Task: estimate the LDA result for RbNaCa2AsSb [P4mm].
Answer: ΔEf -0.80 eV/atom

Q: What does HSE06 give for TaNb2Ru6Pt3 [C2/m]?
A: The ΔEf is -0.57 eV/atom.

Task: estimate the r²SCAN+D3(BJ) result for La3CuGeSe7 [P6_3].
Answer: ΔEf -1.65 eV/atom

Q: What does PBEsol give for Cr6AlSi [P4/mmm] (remark: doubtful)?
A: The ΔEf is -0.06 eV/atom.

Q: What does PBEsol give for Al7P4Sb3 [R3m]?
A: The ΔEf is -0.30 eV/atom.

Q: What does PET-OMAD-S (machine-learned potential) give for InGa3P3Bi [R3m]?
A: The ΔEf is -0.16 eV/atom.

Q: What does PET-OMat-S (machine-learned potential) give for VFe4AlSn2 [R-3m]?
A: The ΔEf is -0.04 eV/atom.

Task: estimate the r2SCAN result for FeCo2Sn4 [I4/mmm] (remark: doubtful).
Answer: ΔEf 0.34 eV/atom

Task: estimate the r2SCAN result for Hf4Au4In3Ga [P-43m].
Answer: ΔEf -0.52 eV/atom

Q: What does r²SCAN+D3(BJ) give for Ca2Rh3In [R-3m]?
A: The ΔEf is -0.53 eV/atom.

Task: estimate the LDA result for Hg3SSe2 [Cmc2_1].
Answer: ΔEf -0.20 eV/atom

Task: estimate the HSE06+D3(BJ) result for Sr2H4Se3S [Cm].
Answer: ΔEf -0.94 eV/atom

Task: estimate the LDA result for PbHgS2 [P-3m1] (remark: doubtful: it includes the strain energy of another functional's geometry).
Answer: ΔEf -0.32 eV/atom

Q: What does SOGGA11 give for Cu4As [I4/m]?
A: The ΔEf is -0.02 eV/atom.

Task: estimate the r2SCAN result for Hf2CSn MAX phase.
Answer: ΔEf -0.86 eV/atom

Task: estimate the PET-MAD-S 1.6 (machine-learned potential) result for Be2Pb3S3Se2 [R-3m].
Answer: ΔEf -0.48 eV/atom

Task: estimate the HSE06 result for Nb2CuCS2 [P3m1].
Answer: ΔEf -0.88 eV/atom

Task: estimate the HSE06 result for HfMo4 [R-3m].
Answer: ΔEf -0.03 eV/atom

Q: What does PBEsol give for PdGaO2 [R-3m]?
A: The ΔEf is -1.30 eV/atom.

Task: estimate the PBEsol result for Al4N3As [Pmm2].
Answer: ΔEf -0.97 eV/atom

Q: What does LDA give for PdNiSi [P4/nmm]?
A: The ΔEf is -0.74 eV/atom.

Task: estimate the r2SCAN result for Mo3Ru2Ni [P-6m2].
Answer: ΔEf 0.13 eV/atom

Task: estimate the r²SCAN+D3(BJ)-ATM+SOC result for InScGaAl2N5 [Cm] (remark: doubtful: it includes the strain energy of another functional's geometry).
Answer: ΔEf -1.14 eV/atom

Q: What does PBEsol give for Co2Zn2Ge [P-3m1]?
A: The ΔEf is -0.11 eV/atom.

Task: estimate the PBEsol result for Ti6Si2As [P-62m].
Answer: ΔEf -0.81 eV/atom

Task: estimate the HSE06 result for Y3Ag2 [Cmmm].
Answer: ΔEf -0.21 eV/atom

Task: estimate the LDA result for Cs3Rb3Au4I2 [C2/m].
Answer: ΔEf -0.62 eV/atom

Q: What does r2SCAN give for RhCu3 [Pmmm]?
A: The ΔEf is 0.06 eV/atom.

Q: What does PBEsol give for MgTiPd2 [Fm-3m]?
A: The ΔEf is -0.60 eV/atom.

Q: What does r²SCAN+rVV10 give for AgCoP [F-43m]?
A: The ΔEf is 0.20 eV/atom.

Task: estimate the r2SCAN result for Na2AcLuSe4 [P2/m].
Answer: ΔEf -1.94 eV/atom

Q: What does r²SCAN+D3(BJ) give for WMo3S8 [P-6m2]?
A: The ΔEf is -1.05 eV/atom.